First-principles data

compound & symmetry & theory & remark & result \\
\hline
Al2TeSe4 & No. 87 & DFT (LDA) & - & hole eff. mass (directional harmonic avg.) 0.824 m0; Voigt–Reuss–Hill shear modulus 25.52 GPa; Hill-averaged Young's modulus 61.90 GPa; elastic constant C11 71.22 GPa; elastic constant C12 9.41 GPa; elastic constant C13 16.67 GPa \\
AlBa2AsO6 & No. 225 & HSEsol & doubtful & hole eff. mass (directional harmonic avg.) 1.068 m0 \\
CdPbCaO2I2 & No. 8 & DFT-r2SCAN & doubtful & hole eff. mass (directional harmonic avg.) 1.159 m0 \\
Zn2Ge2P2SbAs & P1 & DFT-PBEsol & - & hole eff. mass (directional harmonic avg.) 0.105 m0; Voigt–Reuss–Hill shear modulus 41.24 GPa; Hill-averaged Young's modulus 103.4 GPa; max. Γ phonon freq. (computed cell) 360.1 cm-1; ZnGePAs–ZnGePSb mixing energy (Cc endmembers as reference) 10.84 meV atom⁻¹; isotropic Poisson ratio (VRH) 0.254 \\
CdGa2S3Se & P1 & DFT-PBEsol & - & hole eff. mass (directional harmonic avg.) 0.422 m0 \\
W2InScO8 & No. 164 & v2-sregTM & doubtful & hole eff. mass (directional harmonic avg.) 3.203 m0 \\
GaAlTe3 & Cc & DFT-PBEsol & - & hole eff. mass (directional harmonic avg.) 0.521 m0; Voigt–Reuss–Hill shear modulus 17.40 GPa; Hill-averaged Young's modulus 42.91 GPa; max. Γ phonon freq. (computed cell) 341.9 cm-1; isotropic Poisson ratio (VRH) 0.233; polycrystalline longitudinal sound velocity 3.117 km s⁻¹ \\
B7As2Sb5 & No. 160 & DFT-PBEsol & - & hole eff. mass (directional harmonic avg.) 0.227 m0; Voigt–Reuss–Hill shear modulus 93.52 GPa; Hill-averaged Young's modulus 219.7 GPa; elastic constant C11 244.9 GPa; elastic constant C12 50.52 GPa \\
Al2GeS & No. 122 & mBJ & doubtful & hole eff. mass (directional harmonic avg.) 0.643 m0 \\
Al5GaSb3As3 & No. 156 & DFT-r2SCAN & doubtful: the gap is so narrow that the bands may be inverted & hole eff. mass (directional harmonic avg.) 0.203 m0 \\
Ag4Y3LaTe8 & No. 1 & DFT-r2SCAN & - & hole eff. mass (directional harmonic avg.) 0.446 m0; max. Γ phonon freq. (computed cell) 182.3 cm-1; YAgTe2–LaAgTe2 mixing energy (P212121 endmembers as reference) 3.283 meV atom⁻¹ \\
PtK2F6 & No. 225 & DFT-r2SCAN & doubtful & hole eff. mass (directional harmonic avg.) 4.799 m0 \\
Sc3In3AlN7 & R3m & DFT-r2SCAN & - & hole eff. mass (directional harmonic avg.) 0.549 m0 \\
Cu2CdSiSeTe3 & Cm & DFT-PBEsol & doubtful: the gap is so narrow that the bands may be inverted & hole eff. mass (directional harmonic avg.) 0.129 m0 \\
BaSe2Te & Cc & DFT (LDA) & doubtful: it relaxed to a cell whose proportions differ from the given one's by over 8% & hole eff. mass (directional harmonic avg.) 0.702 m0 \\
Cd3Zn2S3Se2 & No. 160 & DFT (LDA) & - & hole eff. mass (directional harmonic avg.) 0.266 m0 \\
GaAlInB2N5 & Cm & DFT-PBEsol & - & hole eff. mass (directional harmonic avg.) 0.965 m0; Voigt–Reuss–Hill shear modulus 126.9 GPa; Hill-averaged Young's modulus 320.4 GPa; max. Γ phonon freq. (computed cell) 987.3 cm-1; isotropic Poisson ratio (VRH) 0.262; polycrystalline longitudinal sound velocity 8.569 km s⁻¹ \\
Zr3S2Se4 & No. 156 & r²SCAN+D3(BJ) & - & hole eff. mass (directional harmonic avg.) 0.295 m0 \\
Zn3Mg2Se3Te2 & No. 160 & DFT-PBEsol & - & hole eff. mass (directional harmonic avg.) 0.343 m0; Voigt–Reuss–Hill shear modulus 18.86 GPa; Hill-averaged Young's modulus 50.25 GPa; elastic constant C11 80.27 GPa; elastic constant C12 35.39 GPa \\
Ag2Y2Ba2SeS5 & No. 8 & DFT-PBEsol & - & hole eff. mass (directional harmonic avg.) 0.474 m0; Voigt–Reuss–Hill shear modulus 29.37 GPa; Hill-averaged Young's modulus 75.95 GPa; isotropic Poisson ratio (VRH) 0.293; polycrystalline longitudinal sound velocity 4.393 km s⁻¹ \\
GaAl2InPSb3 & No. 8 & DFT-HSE06 & - & hole eff. mass (directional harmonic avg.) 0.172 m0; InGa3PSb3–InAl3PSb3 mixing energy (R3m endmembers as reference) 1.513 meV atom⁻¹ \\
Tl2SCl6 & No. 225 & vdW-DF-C09 & - & hole eff. mass (directional harmonic avg.) 0.929 m0 \\
Cs2SrZnBi2 & P-4m2 & DFT-r2SCAN & - & hole eff. mass (directional harmonic avg.) 0.612 m0 \\
ZnCa4O5 & No. 79 & DFT-PBEsol & doubtful & hole eff. mass (directional harmonic avg.) 2.373 m0 \\
Cs2NaIrCl6 & Fm-3m & DFT (LDA) & - & hole eff. mass (directional harmonic avg.) 2.625 m0 \\
AgCsH2I4 & No. 97 & DFT (LDA) & - & hole eff. mass (directional harmonic avg.) 0.379 m0 \\
ScLi2BO4 & No. 82 & optPBE-vdW & doubtful & hole eff. mass (directional harmonic avg.) 3.643 m0 \\
AlInPSb & No. 17 & DFT-r2SCAN & - & hole eff. mass (directional harmonic avg.) 0.177 m0; Voigt–Reuss–Hill shear modulus 32.97 GPa; Hill-averaged Young's modulus 83.97 GPa; isotropic Poisson ratio (VRH) 0.274; empirical-model Hv 4.978 GPa \\
ScBiAl2O6 & R3 & DFT-r2SCAN & - & hole eff. mass (directional harmonic avg.) 1.600 m0; Voigt–Reuss–Hill shear modulus 102.9 GPa; Hill-averaged Young's modulus 257.9 GPa; max. Γ phonon freq. (computed cell) 737.5 cm-1; BiAlO3–ScAlO3 mixing energy (R3c endmembers as reference) 44.00 meV atom⁻¹; isotropic Poisson ratio (VRH) 0.254 \\
AlAgSiSe4 & No. 82 & DFT-r2SCAN & - & hole eff. mass (directional harmonic avg.) 0.921 m0; max. Γ phonon freq. (computed cell) 414.8 cm-1 \\
KRbCsSb & No. 216 & HLE17 & doubtful & hole eff. mass (directional harmonic avg.) 1.006 m0 \\
Ag2KCsTe2 & No. 164 & DFT-r2SCAN & - & hole eff. mass (directional harmonic avg.) 0.190 m0; Voigt–Reuss–Hill shear modulus 15.10 GPa; Hill-averaged Young's modulus 37.86 GPa; elastic constant C11 66.31 GPa; elastic constant C12 28.33 GPa \\